Calculated properties

The reaction Mo(CO)5* + H2 → Mo(CO)5(H2) (which leaves the surface) on methylated amorphous SiO2 (a model of SiOCH), with 2.8 Si-CH3 and 1.4 OH per nm², carrying the product of Mo(CO)6 → Mo(CO)5* + CO (1.45 nm² supercell) was studied in r2SCAN+rVV10 (remark: not checked against measurements; one patch of a glass that a learned potential made; the slab may have a lower form), where its activation energy from the adsorbed state equals 0.48 eV, its energy of the transition state with respect to the separated reactants equals 0.39 eV, its ΔE, separated reactants → adsorbed products equals -0.03 eV, its ΔE_rxn (separated reactants → separated products) equals 0.45 eV and its E_des of the gaseous product equals 0.49 eV.

Within RPBE//r2SCAN+rVV10, the reaction C5H14NSi* → CH2* + C4H12NSi* at a full inhibitor layer of (dimethylamino)trimethylsilane (bound by SiMe3(NMe2) → SiC5H14N* + ½ H2; 1.9 per nm²) on clean Cu(110) (1.08 nm² supercell) (remark: r2SCAN+rVV10 missed its lab check on layers' densities and losses; the saddle may be that of another motion) is found to have an E_a of 1.51 eV.

Within rev-vdW-DF2//r2SCAN+rVV10, the reaction MoCl5 → MoCl4* + Cl* at a full inhibitor layer of phenylphosphonic acid (bound by PhPO3H2 → PC6H6O3* + ½ H2; 2.0 per nm²) on clean Mo(110) (1.54 nm² supercell) (remark: not checked against measurements; from a constrained structure, not a true saddle; the adsorbed precursor is ionized, so this holds only at about one per cell; the inhibitors move aside, over an unknown barrier) is found to have an activation energy from the adsorbed state of 1.35 eV.

Within rev-vdW-DF2//r2SCAN+rVV10, the reaction WF6 → WF5* + F* at a full inhibitor layer of acetylacetone (enol) (bound by Hacac → C5H7O2* + ½ H2; 2.7 per nm²) on bare W(110) (1.48 nm² cell) (remark: not checked against measurements; the adsorbed precursor is ionized, so this holds only at about one per cell; the inhibitors move aside, over an unknown barrier; the top may be a constrained point on the way into the layer) is found to have an activation energy from the adsorbed state of 1.68 eV.